First-principles data

Crystal	Space group	Method	Maximum phonon wavenumber [cm^-1]	Highest long-wavelength LO phonon frequency ω_LO [cm^-1]	Mean phonon frequency [cm^-1]	Debye temperature from the mean phonon frequency [K]	Largest gap in the phonon spectrum [cm^-1]	Zero-point vibrational energy [meV per atom]
Gd2GeO5	C2/c	r2SCAN	848	844	338	648	118	62.9